Computed values

## Bi<sub>3</sub>ScS<sub>6</sub> [P2<sub>1</sub>/m], temperature: 900, bands: hse06, carriers: holes, doping: 19
AMSET without the carriers' screening of phonons (r²SCAN's bands fitted to HSE06's, with spin-orbit coupling) results
mobility of holes at 900 K by AMSET: 1 cm²/(V s)
mobility of holes at 900 K by AMSET along the second-best axis: 2 cm²/(V s)
share of polar phonons in the pure crystal's scattering of holes at 900 K: 95 %
rate at which polar phonons scatter holes in the pure crystal at 900 K: 518.9 per ps
mobility with 10¹⁹ holes per cm³ at 900 K by AMSET: 1 cm²/(V s)
conductivity with 10¹⁹ holes per cm³ at 900 K by AMSET: 2 S/cm

## Li2MnPt9 [P4/mmm]
r2SCAN results
shear modulus: 90 GPa
Young's modulus: 236 GPa